{"compound": "Ga2AlP3", "space_group": "No. 119", "method": "PBEsol", "atomic volume [Å³ per atom]": 20}
{"compound": "HfZrSn", "space_group": "P4/nmm", "method": "MACE-MPA-0 (machine-learned potential)", "elastic stiffness c44 [GPa]": 34.09, "νH": 0.352}
{"compound": "Ga3AlN3As", "space_group": "No. 6", "method": "r2SCAN", "atomic volume [Å³ per atom]": 14}
{"compound": "chalcostibite CuSbS2", "space_group": "Pnma", "system": "-1.5% uniaxial strain along [100]", "method": "r2SCAN", "strain energy [meV atom⁻¹]": 1.523, "uniaxial stress (+ tensile, − compressive) [GPa]": -1.563}